Simulation summary

According to TASK on r²SCAN geometries, InP (F-43m) with Si replacing 1.56% of the In atoms (3.1×10²⁰ cm⁻³) (ordered neutral dopants, r2SCAN+rVV10 lattice parameters of the pristine host, spin-orbit coupling neglected) (remark: not checked against measurements; the band is ill-defined at some k-points; the Fermi level is uncertain; the sampled k-points may miss some valleys) has a Fermi level above the conduction band edge of 0.681 eV.
At the TASK on r²SCAN geometries level, SnO2:Sb (P42/mnm, 3.12% of Sn sites, [Sb] = 8.6×10²⁰ cm⁻³) (neutral dopants in a periodic supercell, undoped r2SCAN lattice parameters, without SOC) (remark: not checked against measurements) shows a Fermi level above the conduction band edge (undoped host with as many electrons in rigid bands) of 1.036 eV and a density of states at the Fermi level (undoped host with as many electrons in rigid bands) of 1.5e+21 per eV per cm³.
According to r²SCAN, GaN:O (P63mc, [O] = 2.7×10²¹ cm⁻³, 6.25% of N sites) (neutral dopants in a periodic supercell, undoped r2SCAN lattice parameters, without SOC) (remark: not checked against measurements) has a Fermi level above the conduction band edge (undoped host with as many electrons in jellium) of 1.897 eV.
According to LAK on r²SCAN geometries, heavily doped Ge (Fd-3m) with Sb substituting for 0.781% of the host atoms (3.4×10²⁰ cm⁻³) (neutral dopants in a periodic supercell, undoped r2SCAN lattice parameters, without SOC, CBM taken at L) (remark: not checked against measurements; the sampled k-points may miss some valleys) has a Fermi level above the conduction band edge of 0.270 eV.
At the TASK on r²SCAN geometries level, Ge (Fd-3m) with Sb on 1.85% of the Ge sites (8.1×10²⁰ cm⁻³) (periodic array of neutral dopants, at the undoped r2SCAN lattice, no spin-orbit coupling, conduction band edge taken at L) (remark: not checked against measurements) shows a Fermi level above the conduction band edge (undoped host with as many electrons in rigid bands) of 0.458 eV and a density of states at the Fermi level (undoped host with as many electrons in rigid bands) of 3.9e+21 per eV per cm³.
At the r²SCAN level, ZnO:Lu (P63mc, [Lu] = 2.6×10²¹ cm⁻³, 6.25% of Zn sites) (neutral dopants in a periodic supercell, undoped r2SCAN lattice parameters, without SOC) (remark: not checked against measurements) shows a Fermi level above the conduction band edge of 1.740 eV.
At the LAK on r²SCAN geometries level, heavily Sb-doped ZnO (P6₃mc) at a doping level of 5.9×10²⁰ cm⁻³ (1.39% of Zn replaced) (ordered doping, neutral 3m-symmetry centers, lattice parameters constrained to undoped r2SCAN values, excluding spin-orbit coupling) (remark: not checked against measurements; another form is close in energy, and other methods may prefer it) shows a Fermi level above the conduction band edge of 0.627 eV.
At the TASK on r²SCAN geometries level, W-doped In2O3 (Ia-3, 6.25% of In sites substituted, 1.9×10²¹ cm⁻³) (neutral dopant in a periodic supercell, site coordinated by 6 O, undoped r2SCAN lattice parameters, site symmetry 2, without SOC) (remark: not checked against measurements; another form is close in energy, and other methods may prefer it) shows a Fermi level above the conduction band edge (undoped host with as many electrons in jellium) of 1.611 eV.
According to LAK on r²SCAN geometries, 4H-SiC (P63mc) doped with antimony to 1.3×10²¹ cm⁻³ (2.78% of the silicon sites) (uncharged dopants in a regular array, each on a quasi-cubic site next to 4 carbon atoms, r2SCAN lattice as before doping, 3m symmetry at the dopant, SOC ignored) (remark: not checked against measurements; another form is close in energy, and other methods may prefer it) has a Fermi level above the conduction band edge of 0.374 eV.
According to LAK on r²SCAN geometries, 3C-SiC (F-43m) with Bi on 3.7% of the Si sites (1.8×10²¹ cm⁻³) (periodic array of neutral dopants, at the undoped r2SCAN lattice, no spin-orbit coupling) (remark: not checked against measurements) has a Fermi level above the conduction band edge of 0.679 eV.
According to LAK on r²SCAN geometries, heavily Sn-doped GaN (P6₃mc) at a doping level of 6.1×10²⁰ cm⁻³ (1.39% of Ga replaced) (neutral dopants in a periodic supercell, undoped r2SCAN lattice parameters, without SOC) (remark: not checked against measurements) has a Fermi level above the conduction band edge (undoped host with as many electrons in jellium) of 0.931 eV.
According to TASK on r²SCAN geometries, crystalline InGaZnO4 (R3m) containing 7.7×10²⁰ cm⁻³ of substitutional Sn on 6.25% of the In positions (crystal with separate Ga and Zn layers, neutral dopants in a periodic supercell, undoped r2SCAN lattice parameters, without SOC) (remark: not checked against measurements) has a Fermi level above the conduction band edge of 0.908 eV.
At the TASK on r²SCAN geometries level, N-doped 3C-SiC (F-43m, 4.5×10²⁰ cm⁻³, 0.926% of C sites substituted) (neutral dopants in a periodic supercell, undoped r2SCAN lattice parameters, without SOC) (remark: not checked against measurements) shows a Fermi level above the conduction band edge of 0.316 eV.
According to LAK on r²SCAN geometries, 3C-SiC (F-43m) with As on 0.926% of the C sites (4.5×10²⁰ cm⁻³) (periodic array of neutral dopants, at the undoped r2SCAN lattice, no spin-orbit coupling) (remark: not checked against measurements) has a Fermi level above the conduction band edge of 0.262 eV.
According to r²SCAN, As-doped Si3Ge (P-4m2, 1.5×10²¹ cm⁻³, 12.5% of Ge sites substituted) (ordered alloy phase, periodic dopants in the neutral charge state, undoped r2SCAN lattice vectors, spin-orbit effects omitted) (remark: not checked against measurements) has a Fermi level above the conduction band edge (undoped host with as many electrons in rigid bands) of 0.539 eV and a density of states at the Fermi level (undoped host with as many electrons in rigid bands) of 7e+21 per eV per cm³.
At the LAK on r²SCAN geometries level, ZnO:B (P63mc, [B] = 1.2×10²¹ cm⁻³, 2.78% of Zn sites) (neutral dopants in a periodic supercell, undoped r2SCAN lattice parameters, without SOC) (remark: not checked against measurements) shows a Fermi level above the conduction band edge (undoped host with as many electrons in jellium) of 1.185 eV.
According to TASK on r²SCAN geometries, germanium (space group Fd-3m) with a substitutional tellurium concentration of 1.4×10²¹ atoms/cm³ (3.12 at.%) (neutral dopants in a periodic supercell, undoped r2SCAN lattice parameters, without SOC, CBM taken at L) (remark: not checked against measurements; the sampled k-points may miss some valleys) has a Fermi level above the conduction band edge (undoped host with as many electrons in jellium) of 0.705 eV.
At the HSE06 on r²SCAN geometries level, Ta-substituted InGaZnO4 (R3m, 25% of the Zn sublattice, 3.1×10²¹ cm⁻³) (Ga/Zn layer-ordered crystal, periodic neutral dopants on Cs sites, pristine r2SCAN cell, no SOC) (remark: not checked against measurements; another form is close in energy, and other methods may prefer it) shows a Fermi level above the conduction band edge (undoped host with as many electrons in jellium) of 2.959 eV.
At the TASK on r²SCAN geometries level, Ti-substituted InGaZnO4 (R3m, 25% of the Ga sublattice, 3.1×10²¹ cm⁻³) (crystal with separate Ga and Zn layers, neutral dopants in a periodic supercell, undoped r2SCAN lattice parameters, without SOC) (remark: not checked against measurements; the band is ill-defined, so it's taken as rigid; dopant states pin the Fermi level, so the carrier count is an estimate) shows a Fermi level above the conduction band edge of 1.167 eV.
At the LAK on r²SCAN geometries level, ZnO (P63mc) with H on 2.78% of the O sites (1.2×10²¹ cm⁻³) (periodic array of neutral dopants, at the undoped r2SCAN lattice, site symmetry 3m, no spin-orbit coupling) (remark: not checked against measurements; another form is close in energy, and other methods may prefer it) shows a Fermi level above the conduction band edge (undoped host with as many electrons in jellium) of 1.185 eV.
At the TASK on r²SCAN geometries level, Ge-substituted InGaZnO4 (R3m, 11.1% of the Zn sublattice, 1.4×10²¹ cm⁻³) (crystal with separate Ga and Zn layers, neutral dopants in a periodic supercell, undoped r2SCAN lattice parameters, without SOC) (remark: not checked against measurements) shows a Fermi level above the conduction band edge of 1.785 eV.
According to LAK on r²SCAN geometries, 3C-SiC (F-43m) with Te on 3.12% of the C sites (1.5×10²¹ cm⁻³) (periodic array of neutral dopants, at the undoped r2SCAN lattice, no spin-orbit coupling) (remark: not checked against measurements) has a Fermi level above the conduction band edge (undoped host with as many electrons in rigid bands) of 0.940 eV and a density of states at the Fermi level (undoped host with as many electrons in rigid bands) of 5.6e+21 per eV per cm³.
According to LAK on r²SCAN geometries, SnO2:W (P42/mnm, 2.08% of Sn sites, [W] = 5.7×10²⁰ cm⁻³) (neutral dopants in a periodic supercell, undoped r2SCAN lattice parameters, without SOC) (remark: not checked against measurements) has a Fermi level above the conduction band edge (undoped host with as many electrons in rigid bands) of 0.861 eV and a density of states at the Fermi level (undoped host with as many electrons in rigid bands) of 1.2e+21 per eV per cm³.
According to TASK on r²SCAN geometries, heavily doped Si (Fd-3m) with As substituting for 1.85% of the host atoms (9.2×10²⁰ cm⁻³) (neutral dopants in a periodic supercell, undoped r2SCAN lattice parameters, without SOC) (remark: not checked against measurements; the Fermi level is uncertain) has a Fermi level above the conduction band edge of 0.270 eV.